* monoclinic scandium indium nitride (ScInN$_2$) in C2/m, No. 12, (100)-oriented surface, t$_{film}$ = 9.7 Å: DFT-PBEsol mean nearest-neighbour (NN) spacing 2.177 Å, distance between the top and bottom atomic planes of the slab 8.053 Å, shortest interatomic contact 2.070 Å
* tetragonal BiSi$_2$NbO$_8$ in I$\bar{4}$m2, No. 119, (100)-oriented surface, t$_{film}$ = 3.4 Å: DFT-PBE mean nearest-neighbour (NN) spacing 1.719 Å, distance between the top and bottom atomic planes of the slab 2.596 Å, shortest interatomic contact 1.616 Å